DFT results

[r2SCAN] an O vacancy with added NH near the interface of amorphous SiO2 on amorphous InGaZnO4, 1.3 Å into the amorphous InGaZnO4 from interface 1 (remark: one site in one model; a metastable level in HSE06; the glass itself may hold the carrier; includes a wider rearrangement of the stack; the same calculation in HSE06 missed its lab check): trap energy E_T − E_V for the +1/0 transition, with respect to the a-InGaZnO4 valence band = 0.15 eV
[r2SCAN] N_O defect near the interface between amorphous Al2O3 and the amorphous InGaZnO4 beneath it, depth in a-InGaZnO4 = 2.7 Å, relative to interface 2 (remark: one site in one model; a metastable level in HSE06; the glass itself may hold the carrier; includes a wider rearrangement of the stack; the same calculation in HSE06 missed its lab check): trap energy E_T − E_V for the +2/+1 transition, with respect to the a-InGaZnO4 valence band = 1.24 eV, trap energy E_T − E_V for the +1/0 transition, with respect to the a-InGaZnO4 valence band = 1.48 eV, trap energy E_T − E_V for the 0/-1 transition, with respect to the a-InGaZnO4 valence band = 0.55 eV
[HISS] H_i point defect near the interface of a-HfO2 on a-InGaZnO4, 5.8 Å inside a-InGaZnO4 from interface 2, O coordination number 1 (q = +1) and 1 (q = -1) (remark: one site in one model; one charge is only metastable; the glass itself may hold the carrier; the H stays a proton, with its electrons on the stack's own atoms; the same calculation in HSE06 missed its lab check): trap energy E_T − E_V for the +1/-1 transition, with respect to the a-InGaZnO4 valence band = 3.98 eV